At the HSE06 + Boltzmann transport with a constant mean free path level, the Au-Pb compound Au2Pb (Fd-3m) (crystal structure from r2SCAN) (remark: the same calculation in r2SCAN missed its lab check) shows a single-band carrier concentration at 295 K from the absolute value of the mean R_H of 0.462 ×10²² cm⁻³ and a Hall mobility per nm of mean free path at 295 K of 4.78 cm² V⁻¹ s⁻¹.
At the PBEsol + Boltzmann transport with a constant mean free path level, the Y-Ni-Ga compound YNiGa4 (Cmcm) (r2SCAN-relaxed structure, a < c < b) (remark: the same calculation in r2SCAN missed its lab check) shows a single-band carrier concentration at 295 K from the absolute value of the mean R_H of 2.86 ×10²² cm⁻³ and a Hall mobility per nm of mean free path at 295 K of 1.37 cm² V⁻¹ s⁻¹.
According to r2SCAN + Boltzmann transport with a constant mean free path, the silver telluride AgTe3 (Im-3m) (crystal structure from r2SCAN) (remark: this method missed its lab check; without dispersion, so weakly bound layers or chains may lie too far apart; the lattice has imaginary phonons at 295 K in one or more functionals) has a single-band carrier concentration at 295 K from the absolute value of the mean R_H of 4.72 ×10²² cm⁻³ and a Hall mobility per nm of mean free path at 295 K of 1.10 cm² V⁻¹ s⁻¹.
According to PBEsol + Boltzmann transport with a constant mean free path, Heusler GaTaNi2 (crystal structure from r2SCAN) (remark: the same calculation in r2SCAN missed its lab check; the lattice has imaginary phonons at 295 K in one or more functionals) has a single-band carrier concentration at 295 K from the absolute value of the mean R_H of 2.19 ×10²² cm⁻³ and a Hall mobility per nm of mean free path at 295 K of 2.33 cm² V⁻¹ s⁻¹.
At the PBEsol + Boltzmann transport with a constant mean free path level, W2As3 (C2/m) (r2SCAN structure, axes b < c < a) (remark: the same calculation in r2SCAN missed its lab check) shows a single-band carrier concentration at 295 K from the absolute value of the mean R_H of 2.29 ×10²² cm⁻³ and a Hall mobility per nm of mean free path at 295 K of 0.951 cm² V⁻¹ s⁻¹.
According to r2SCAN + Boltzmann transport with a constant mean free path, C14 Os2Hf (crystal structure from r2SCAN) (remark: this method missed its lab check; the bands' parts of the mean Hall coefficient nearly cancel, so unequal scattering could change even its sign) has a single-band carrier concentration at 295 K from the absolute value of the mean R_H of 6.35 ×10²² cm⁻³ and a Hall mobility per nm of mean free path at 295 K of 0.616 cm² V⁻¹ s⁻¹.
At the LAK + Boltzmann transport with a constant mean free path level, the zirconium ruthenium arsenide ZrRuAs (P-62m) (crystal structure from r2SCAN) (remark: the same calculation in r2SCAN missed its lab check; so anisotropic that a polycrystal's value can lie far from the mean) shows a single-band carrier concentration at 295 K from the absolute value of the mean R_H of 1.07 ×10²² cm⁻³ and a Hall mobility per nm of mean free path at 295 K of 3.60 cm² V⁻¹ s⁻¹.
According to PBEsol + Boltzmann transport with a constant mean free path, lanthanum nickel borocarbide (I4/mmm) (crystal structure from r2SCAN) (remark: the same calculation in r2SCAN missed its lab check) has a single-band carrier concentration at 295 K from the absolute value of the mean R_H of 7.50 ×10²² cm⁻³ and a Hall mobility per nm of mean free path at 295 K of 0.695 cm² V⁻¹ s⁻¹.
At the HSE06 + Boltzmann transport with a constant mean free path level, the La-Au compound LaAu (Cmcm) (r2SCAN-relaxed structure, a < c < b) (remark: the same calculation in r2SCAN missed its lab check; the mean Hall coefficient's sign depends on the scattering that is assumed) shows a single-band carrier concentration at 295 K from the absolute value of the mean R_H of 18.2 ×10²² cm⁻³ and a Hall mobility per nm of mean free path at 295 K of 0.193 cm² V⁻¹ s⁻¹.
At the PBEsol + Boltzmann transport with a constant mean free path level, the Sc-Au-Al compound ScAuAl (P-62c) (crystal structure from r2SCAN) (remark: the same calculation in r2SCAN missed its lab check; so anisotropic that a polycrystal's value can lie far from the mean) shows a single-band carrier concentration at 295 K from the absolute value of the mean R_H of 0.544 ×10²² cm⁻³ and a Hall mobility per nm of mean free path at 295 K of 4.34 cm² V⁻¹ s⁻¹.
According to HSE06 + Boltzmann transport with a constant mean free path, the Au-Pb compound AuPb3 (I-42m) (crystal structure from r2SCAN) (remark: the same calculation in r2SCAN missed its lab check) has a single-band carrier concentration at 295 K from the absolute value of the mean R_H of 18.2 ×10²² cm⁻³ and a Hall mobility per nm of mean free path at 295 K of 0.169 cm² V⁻¹ s⁻¹.
At the LAK + Boltzmann transport with a constant mean free path level, the lutetium nickel phosphide LuNi4P2 (P4_2/mnm) (crystal structure from r2SCAN) (remark: the same calculation in r2SCAN missed its lab check) shows a single-band carrier concentration at 295 K from the absolute value of the mean R_H of 2.41 ×10²² cm⁻³ and a Hall mobility per nm of mean free path at 295 K of 1.56 cm² V⁻¹ s⁻¹.
According to PBEsol + Boltzmann transport with a constant mean free path, the hafnium copper phosphide Hf4CuP (P4/mcc) (crystal structure from r2SCAN) (remark: the same calculation in r2SCAN missed its lab check) has a single-band carrier concentration at 295 K from the absolute value of the mean R_H of 8.34 ×10²² cm⁻³ and a Hall mobility per nm of mean free path at 295 K of 0.478 cm² V⁻¹ s⁻¹.
At the r2SCAN + Boltzmann transport with a constant mean free path level, Ni3Te2 (P21/m) (r2SCAN structure, axes b < a < c) (remark: this method missed its lab check; the bands' parts of the mean Hall coefficient nearly cancel, so unequal scattering could change even its sign) shows a single-band carrier concentration at 295 K from the absolute value of the mean R_H of 6.11 ×10²² cm⁻³ and a Hall mobility per nm of mean free path at 295 K of 0.639 cm² V⁻¹ s⁻¹.
According to PBEsol + Boltzmann transport with a constant mean free path, the zirconium cobalt silicide ZrCo2Si2 (I4/mmm) (crystal structure from r2SCAN) (remark: the same calculation in r2SCAN missed its lab check) has a single-band carrier concentration at 295 K from the absolute value of the mean R_H of 31.2 ×10²² cm⁻³ and a Hall mobility per nm of mean free path at 295 K of 0.163 cm² V⁻¹ s⁻¹.
At the HSE06 + Boltzmann transport with a constant mean free path level, VRh (P4/mmm) (r2SCAN structure) (remark: the same calculation in r2SCAN missed its lab check; the lattice has imaginary phonons at 295 K in one or more functionals) shows a single-band carrier concentration at 295 K from the absolute value of the mean R_H of 7.90 ×10²² cm⁻³ and a Hall mobility per nm of mean free path at 295 K of 1.48 cm² V⁻¹ s⁻¹.